First-principles data

Within r2SCAN, the Ti-Pt-Ag-Al compound Ti2PtAgAl2 [P-6m2] is found to have a unit cell dimension a of 4.438 Å, a cell parameter along the c axis of 5.547 Å, a density of 7.946 g/cc, a mean NN distance of 2.610 Å and a shortest interatomic contact of 2.562 Å.
Within r2SCAN, CrIrGa2 [Fm-3m] is found to have a unit cell dimension a of 6.081 Å.
Within r2SCAN, the yttrium ruthenium oxide Y3RuO7 [C2221] (remark: not the ground state) is found to have a unit cell dimension a of 7.410 Å, a lattice constant b of 10.41 Å and a cell parameter along the c axis of 7.364 Å.
Within r2SCAN, Pb substituting for Sn in Ag2FeSnSe4 [Pmn21] (1 in 4) is found to have a unit cell dimension a of 8.266 Å, a lattice constant b of 7.388 Å, a cell parameter along the c axis of 6.967 Å, a ⟨d_NN⟩ (dopant site, 4-fold coordination) of 2.824 Å and a relative change in volume per atom of 1.075 %.
P substituting for Sb (next to 3 Se and 3 Te) in Sb2Se2Te [R3m] (1 in 14) was studied in r²SCAN+D3(BJ), where its unit cell dimension a equals 4.094 Å, its cell parameter along the c axis equals 29.66 Å, its ⟨d_NN⟩ (dopant site, 6-fold coordination) equals 2.957 Å and its relative change in volume per atom equals -0.580 %.
Within r2SCAN, Au_Mg in ordered MgSnP1.5As0.5 [C2] (1-in-12 replacement) is found to have a unit cell dimension a of 12.95 Å, a lattice constant b of 5.932 Å, a cell parameter along the c axis of 5.984 Å, a ⟨d_NN⟩ (dopant site, 4-fold coordination) of 2.481 Å and a relative change in volume per atom of -0.480 %.
Within HSE06, ordered SrSe0.8Te0.2 [I4/m] is found to have a unit cell dimension a of 10.05 Å, a cell parameter along the c axis of 6.374 Å, a density of 4.550 g/cc, a mean NN distance of 3.111 Å and a shortest interatomic contact of 3.093 Å.
Within r2SCAN, Pt_Pd (site 2 of 5) in Sc-Nb-Pd compound ScNbPd14 [P4/mmm] (1-in-28 replacement) is found to have a unit cell dimension a of 5.572 Å, a cell parameter along the c axis of 7.847 Å, a ⟨d_NN⟩ (dopant site, 12-fold coordination) of 2.782 Å and a relative change in volume per atom of 0.077 %.